Computed values

At the revTPSS level, GaZnHgAs$_{2}$ (P2/m) shows a density of states N(E) averaged over approximately E$_{F}$ ± 0.2 eV of 0.350 states/eV per atom.

According to revPBE, PtAl$_{2}$ (platinum dialuminide) (P4/mmm) has a density of states N(E) averaged over approximately E$_{F}$ ± 0.2 eV of 0.430 states/eV per atom, a G$_{VRH}$ of 44.56 GPa, a Hill Young's modulus E$_{H}$ of 119.4 GPa, an elastic modulus C$_{11}$ of 217.3 GPa, an elastic modulus C$_{12}$ of 31.40 GPa and an elastic modulus C$_{13}$ of 116.4 GPa.

According to SCAN, CsCl-type RhY (remark: doubtful) has a density of states N(E) averaged over approximately E$_{F}$ ± 0.2 eV of 0.484 states/eV per atom and a Fermi velocity averaged over the Fermi surface of 5.323 10⁵ m/s.

According to rVV10, CdSiSeTe2 (R3m) (remark: doubtful: the k-mesh, or the interpolation on it, may be too coarse) has a density of states N(E) averaged over approximately E$_{F}$ ± 0.2 eV of 0.469 states/eV per atom.

According to PBE, TiMo5 (P4/mmm) (+2% uniaxial strain along [100], other dimensions held) (remark: doubtful: the k-mesh, or the interpolation on it, may be too coarse) has a density of states N(E) averaged over approximately E$_{F}$ ± 0.2 eV of 0.563 states/eV per atom.

According to PBEsol, Ti$_{2}$Zr$_{2}$HfN$_{5}$ (R-3m) (uniaxial strain ε = +2% along [0001]) has a density of states N(E) averaged over approximately E$_{F}$ ± 0.2 eV of 0.360 states/eV per atom, an energy relative to the unstrained structure of 4.608 meV/atom and an axial stress under uniaxial loading (tensile positive) of 7.103 GPa.

At the PBE level, TiZr$_{6}$Te$_{2}$ (P-62m) (at the lattice parameters of Zr$_{6}$NiTe$_{2}$) shows a density of states N(E) averaged over approximately E$_{F}$ ± 0.2 eV of 0.814 states/eV per atom.

According to AM05, simple cubic bismuth (Pm-3m) has a density of states N(E) averaged over approximately E$_{F}$ ± 0.2 eV of 0.551 states/eV per atom and a Fermi velocity averaged over the Fermi surface of 16.95 10⁵ m/s.

At the LDA level, TaMoSSe3 (P3m1) shows a density of states N(E) averaged over approximately E$_{F}$ ± 0.2 eV of 0.445 states/eV per atom.

At the PBE level, RhKRbF$_{6}$ (F-43m) (uniaxial strain ε = -1.5% along [001]) shows a density of states N(E) averaged over approximately E$_{F}$ ± 0.2 eV of 0.799 states/eV per atom, a spin polarization near E$_{F}$ of -99.55 % and a largest local magnetic moment (spin contribution) of 0.678 μ_B.

According to PBEsol, W$_{3}$ZrN$_{4}$ (C2/m) has a density of states N(E) averaged over approximately E$_{F}$ ± 0.2 eV of 0.487 states/eV per atom.

At the WC level, NiCuIn (P63/mmc) shows a density of states N(E) averaged over approximately E$_{F}$ ± 0.2 eV of 0.484 states/eV per atom.

According to WC, Ni$_{2}$PtZrSi$_{4}$ (Pm) has a density of states N(E) averaged over approximately E$_{F}$ ± 0.2 eV of 0.401 states/eV per atom.

According to MS2, ordered In$_{0.5}$Ga$_{0.5}$Bi (P4/mmm) (+3% isotropic strain within the (001) plane) has a density of states N(E) averaged over approximately E$_{F}$ ± 0.2 eV of 0.541 states/eV per atom and a Fermi velocity averaged over the Fermi surface of 9.223 10⁵ m/s.

At the LDA level, CrTiC$_{2}$ (R-3m) shows a density of states N(E) averaged over approximately E$_{F}$ ± 0.2 eV of 0.486 states/eV per atom and a Fermi velocity averaged over the Fermi surface of 2.864 10⁵ m/s.

According to AM05, TaTiN$_{2}$ (P4/mmm) (+2% isotropic strain within the (001) plane) has a density of states N(E) averaged over approximately E$_{F}$ ± 0.2 eV of 0.452 states/eV per atom and a mean in-plane stress σ$_{∥}$ (positive = tensile) of 14.29 GPa.

At the revPBE level, PbCuLiN$_{2}$ (P-4m2) (under 12 GPa) (remark: doubtful) shows a density of states N(E) averaged over approximately E$_{F}$ ± 0.2 eV of 0.109 states/eV per atom.

At the PBE level, NiPdPt$_{2}$Si$_{4}$ (Pm) shows a density of states N(E) averaged over approximately E$_{F}$ ± 0.2 eV of 0.260 states/eV per atom.

According to r²SCAN, ZrW2TiSi4 (Pmm2) (+0.5% biaxial strain in the (100) plane) has a density of states N(E) averaged over approximately E$_{F}$ ± 0.2 eV of 0.385 states/eV per atom.

According to r2SCAN+rVV10, ReWSSe$_{3}$ (P3m1) (under 2 GPa) has a density of states N(E) averaged over approximately E$_{F}$ ± 0.2 eV of 0.426 states/eV per atom, a spin polarization near E$_{F}$ of 40.64 % and a largest local magnetic moment (spin contribution) of 0.679 μ_B.

According to PBEsol, PtWTi$_{2}$Si$_{4}$ (Pm) (under 4 GPa) has a density of states N(E) averaged over approximately E$_{F}$ ± 0.2 eV of 0.424 states/eV per atom.

According to LDA, CuSiO$_{3}$ (copper metasilicate) (Pmn2$_{1}$) (under 1 GPa) has a density of states N(E) averaged over approximately E$_{F}$ ± 0.2 eV of 0.333 states/eV per atom.

At the AM05 level, Ag$_{2}$FBr (Amm2) (under 12 GPa) shows a density of states N(E) averaged over approximately E$_{F}$ ± 0.2 eV of 0.029 states/eV per atom.

At the LDA level, Sb (antimony) (Pm-3m) (under 1.5 GPa) shows a density of states N(E) averaged over approximately E$_{F}$ ± 0.2 eV of 0.493 states/eV per atom and a Fermi velocity averaged over the Fermi surface of 15.78 10⁵ m/s.